With HSE06 ΔSCF on r²SCAN+rVV10 geometries, we obtain for a surface O atom (bonded to 3 Hf, and to V of the adsorbate; 1.4 Å below the adsorbate-free surface's top heavy atom) beside the adsorbed product of the step O-H* + VO(OiPr)3 → O-VO(OiPr)2* + iPrOH on HfO<sub>2</sub>(-111) (monoclinic, hydroxylated, 2.3 terminal OH nm⁻² + 2.3 bridging OH nm⁻²) (coverage 0.76 per nm²) (remark: its lab check passed, but had no case like this; the product may have lower forms) an E<sub>B</sub>(O 1s) (adsorbate-free surface E<sub>vac</sub> = 0, calibrated to one experimental line) of 534.95 eV and an O 1s core-level shift with respect to the substrate line of -0.25 eV.

With PBEsol ΔSCF on r²SCAN+rVV10 geometries, we obtain for a surface O atom (bonded to H and Si, and to Ga of the adsorbate; donating an H bond to O; 0.1 Å below the adsorbate-free surface's top heavy atom) beside the adsorbed product of the step O-GaCl2* + H → O-GaCl* + HCl (earlier: GaCl3 monomer binds at O-H and loses Cl as HCl) on SiO<sub>2</sub>(101) (α-cristobalite, single SiOH: 4.9 nm⁻²) (coverage 0.61 per nm²) (remark: its lab check passed, but had no case like this; the product may have lower forms) an E<sub>B</sub>(O 1s) (adsorbate-free surface E<sub>vac</sub> = 0, calibrated to one experimental line) of 539.33 eV and an O 1s core-level shift with respect to the substrate line of 1.39 eV.

With PBEsol ΔSCF on r²SCAN+rVV10 geometries, we obtain for a surface O atom (bonded to H and 2 Zn; donating an H bond to O; 0.1 Å above the adsorbate-free surface's top heavy atom) beside the adsorbed product of the step O-H* + Ga(NMe2)3 → O-Ga(NMe2)2* + HNMe2 on hydroxylated wurtzite ZnO(0001), with 5.6 bridging OH per nm² (coverage 0.92 per nm²) (remark: its lab check passed, but had no case like this; the slab has an unscreened polarization field; the slab's own field lowers the top's lines by roughly 0.2 eV against the substrate's; the product may have lower forms; less sure, as electrons probably drifted into a level that the hole pulls down) an E<sub>B</sub>(O 1s) (adsorbate-free surface E<sub>vac</sub> = 0, calibrated to one experimental line) of 533.63 eV and an O 1s core-level shift with respect to the substrate line of 0.11 eV.

With PBEsol ΔSCF on r²SCAN+rVV10 geometries, we obtain for an O atom (bonded to C, and to 2 Co of the surface) of intact adsorbed tBuCOOH on bare Co(0001) slab (coverage 1.19 per nm²) (remark: its lab check passed, but had no case like this) an O 1s BE (vs. E<sub>F</sub>, one-point calibration to experiment) of 532.72 eV.

With HSE06 ΔSCF on r²SCAN+rVV10 geometries, we obtain for an O atom (in C5H7O2; bonded to C, and to Al of the surface; one of 2 alike) of reacted acetylacetone (enol) (split into C5H7O2 (on Al) and H (on O)) on pristine surface of amorphous Al<sub>2</sub>O<sub>3</sub> (coverage 0.90 per nm²) (remark: one small patch, and a learned potential made the glass; other products may be lower) an E<sub>B</sub>(O 1s) (adsorbate-free surface E<sub>vac</sub> = 0, calibrated to one experimental line) of 538.24 eV and an O 1s core-level shift with respect to the substrate line of 1.41 eV.

Calculations on a surface O atom (bonded to 3 Zr, and to Zr of the adsorbate; 0.8 Å below the adsorbate-free surface's top heavy atom) beside intact adsorbed ZrCp(NMe2)3 on OH-terminated m-ZrO<sub>2</sub>(-111) (4.5 bridging OH nm⁻²) (coverage 0.75 per nm²) with r²SCAN ΔSCF on r²SCAN+rVV10 geometries (remark: its lab check passed, but had no case like this; partly dissociated, with a bond stretched by over 18%; a bond of the surface opens) yield an E<sub>B</sub>(O 1s) (adsorbate-free surface E<sub>vac</sub> = 0, calibrated to one experimental line) of 534.38 eV, an O 1s core-level shift with respect to the substrate line of -0.28 eV, an initial-state component of the O 1s binding energy shift with respect to the substrate line of -0.12 eV and an O 1s core-level shift from the substrate line (final-state part only) of -0.16 eV.

Calculations on an O atom (in O3Ru; bonded to Ru) of the adsorbed product of the step RuO4 → RuO3* + O* on bare Ir(111) slab (coverage 0.98 per nm²) with RPBE ΔSCF on r²SCAN+rVV10 geometries (remark: its lab check passed, but had no case like this; the product may have lower forms) yield an O 1s BE (vs. E<sub>F</sub>, one-point calibration to experiment) of 529.40 eV.

Calculations on an O atom (in O3Ru; bonded to Ru, and to Si of the surface; O-Ru 2.10 Å, O-surface Si 1.58 Å) of reacted RuO4 (split into O3Ru (on Co and Si) and O (on Co and Si)) on clean CoSi<sub>2</sub>(111) surface with Si–Co–Si trilayer termination (coverage 0.91 per nm²) with RPBE ΔSCF on r²SCAN+rVV10 geometries (remark: its lab check passed, but had no case like this; other products may be lower) yield an O 1s BE (vs. E<sub>F</sub>, one-point calibration to experiment) of 528.98 eV.